Computed values

Formula  Symmetry  System  Theory  Result
Co2FeGa0.75Si0.25  Fm-3m  random solid solution  DFT (r2SCAN)  average magnitude of the local Co spin moment (atomic spheres) 1.34 μ_B; average magnitude of the local Fe spin moment (atomic spheres) 2.98 μ_B; average magnitude of the local Ga spin moment (atomic spheres) 0.06 μ_B
SrRu0.75Zr0.25O3  Pnma  random solid solution  DFT (r2SCAN)  average magnitude of the local Ru spin moment (atomic spheres) 1.12 μ_B; average magnitude of the local O spin moment (atomic spheres) 0.12 μ_B
Gd1.5In0.5O3  Ia-3  random solid solution  DFT (r2SCAN)  average magnitude of the local Gd spin moment (atomic spheres) 6.84 μ_B
Ga0.25Co0.75Pt3  Pm-3m  random solid solution  DFT (r2SCAN)  average magnitude of the local Co spin moment (atomic spheres) 2.29 μ_B; average magnitude of the local Pt spin moment (atomic spheres) 0.23 μ_B
Gd3Bi0.75Sb0.25O3  C2/m  random solid solution  DFT (r2SCAN)  average magnitude of the local Gd spin moment (atomic spheres) 6.84 μ_B
CuGa0.5Fe0.5S2  I-42d  random alloy  DFT (r2SCAN)  average magnitude of the local Fe spin moment (atomic spheres) 3.41 μ_B
BaNb0.75Mo0.25O3  Pm-3m  random solid solution  r²SCAN+U  average magnitude of the local Nb spin moment (atomic spheres) 0.09 μ_B; average magnitude of the local Mo spin moment (atomic spheres) 1.54 μ_B
Mg0.5Ni0.5Ta2O6  P42/mnm  random solid solution  r²SCAN+U  average magnitude of the local Ni spin moment (atomic spheres) 1.71 μ_B
Ni3Ge0.5Ga0.5  Pm-3m  random solid solution  DFT (r2SCAN)  average magnitude of the local Ni spin moment (atomic spheres) 0.26 μ_B
CaZr0.25Rh0.75O3  Pnma  random alloy  DFT (r2SCAN)  average magnitude of the local Rh spin moment (atomic spheres) 0.50 μ_B; average magnitude of the local O spin moment (atomic spheres) 0.09 μ_B
Zr2.25Ti0.75Si  P42/n  random solid solution  DFT (r2SCAN)  average magnitude of the local Zr spin moment (atomic spheres) 0.07 μ_B; average magnitude of the local Ti spin moment (atomic spheres) 0.46 μ_B
Y1.167Gd1.833GaO6  Cmc21  random solid solution  DFT (r2SCAN)  average magnitude of the local Gd spin moment (atomic spheres) 6.84 μ_B